DFT results

Crystal & System & Functional & Magnetic moment within the H's atomic spheres (at 2.14 fs) [μB] & Magnetic moment within the H's atomic spheres (at 4.95 fs) [μB] & Magnetic moment within the H's atomic spheres (at 9.16 fs) [μB] & Magnetic moment within the H's atomic spheres (at 15.16 fs) [μB] \\
\hline
initially bare Si(100), with buckled dimers (p(2×2)), then modified (added H: 1.7 per nm²) & recoil ejection of H from the surface, kick along the outward normal to the H atom, which has 1 H-Si bond to the surface and is outermost, 1.18 nm² cell at 0 K, one trajectory after a recoil of 3.689 eV & r2SCAN molecular dynamics & 0.00 & 0.00 & 0.32 & 0.36 \\